Formula; Space group; Method; Result
CoMgP; P4/nmm, no. 129; r²SCAN; "electrons per atom (filled shells, Co 3d) 8.1; band centre from the Fermi level (filled shells, Co 3d) -2.13 eV; electrons per atom (filled shells, P 3p) 4.3; band centre from the Fermi level (filled shells, P 3p) -4.82 eV"
C6H12O4·H2O; C2; r²SCAN+rVV10; "electrons per atom (filled shells, C 2p) 2.7; band centre from the valence band top (filled shells, C 2p) -4.61 eV; electrons per atom (filled shells, H 1s) 0.6; band centre from the valence band top (filled shells, H 1s) -5.14 eV; electrons per atom (filled shells, O 2p) 4.8; band centre from the valence band top (filled shells, O 2p) -3.61 eV"
CdKGeAs2; P-1, no. 2; r²SCAN+rVV10; "electrons per atom (filled shells, Ge 4p) 2.5; electrons per atom (filled shells, As 4s) 1.7; band centre from the valence band top (filled shells, As 4s) -10.19 eV; electrons per atom (filled shells, As 4p) 4.1; band centre from the valence band top (filled shells, As 4p) -2.15 eV"
Sn2CoZr2; C2/m, no. 12; r²SCAN; "electrons per atom (filled shells, Sn 5p) 3.0; band centre from the Fermi level (filled shells, Sn 5p) -3.13 eV"
InMnYTe3; P21/m, no. 11; r²SCAN+rVV10; "electrons per atom (filled shells, Y 4d) 1.9; electrons per atom (filled shells, Mn 3d) 5.4; band centre from the valence band top (filled shells, Mn 3d) -3.67 eV; electrons per atom (filled shells, In 5s) 1.9; band centre from the valence band top (filled shells, In 5s) -3.52 eV; electrons per atom (filled shells, In 5p) 1.1"
Al4PtThGe2; R-3m, no. 166; r²SCAN; "electrons per atom (filled shells, Al 3p) 2.0; band centre from the Fermi level (filled shells, Al 3p) -4.31 eV; electrons per atom (filled shells, Ge 4s) 1.2; band centre from the Fermi level (filled shells, Ge 4s) -9.27 eV; electrons per atom (filled shells, Ge 4p) 3.1; band centre from the Fermi level (filled shells, Ge 4p) -3.34 eV"
Na2TlSbS4; P-421c; r²SCAN+rVV10; "electrons per atom (filled shells, S 3p) 4.8; band centre from the valence band top (filled shells, S 3p) -1.81 eV"
W2V3; C2/m, no. 12; r²SCAN; "electrons per atom (filled shells, V 3d) 3.9; band centre from the Fermi level (filled shells, V 3d) -1.47 eV; electrons per atom (filled shells, W 5d) 5.1; band centre from the Fermi level (filled shells, W 5d) -2.28 eV"
Sc2TiO5; Cmcm; r²SCAN; "electrons per atom (filled shells, Sc 3d) 1.2; band centre from the valence band top (filled shells, Sc 3d) -2.47 eV; electrons per atom (filled shells, Ti 3d) 1.9; band centre from the valence band top (filled shells, Ti 3d) -2.95 eV; electrons per atom (filled shells, O 2p) 4.9; band centre from the valence band top (filled shells, O 2p) -2.02 eV"
UPbTe2O8; P21/c, no. 14; r²SCAN+rVV10; "electrons per atom (filled shells, Pb 6s) 1.9; band centre from the valence band top (filled shells, Pb 6s) -4.97 eV; electrons per atom (filled shells, Pb 6p) 0.9; band centre from the valence band top (filled shells, Pb 6p) -2.99 eV; electrons per atom (filled shells, U 6d) 1.7; band centre from the valence band top (filled shells, U 6d) -3.65 eV"
C16H26Cu2N4O12; P-1, no. 2; r²SCAN+rVV10; "electrons per atom (filled shells, C 2p) 2.5; band centre from the valence band top (filled shells, C 2p) -5.71 eV; electrons per atom (filled shells, O 2p) 4.8; band centre from the valence band top (filled shells, O 2p) -4.31 eV"
TiMg14Y; Pm, no. 6; r²SCAN; "electrons per atom (filled shells, Y 4d) 2.9; band centre from the Fermi level (filled shells, Y 4d) -1.28 eV; electrons per atom (filled shells, Ti 3d) 3.2; band centre from the Fermi level (filled shells, Ti 3d) -0.91 eV"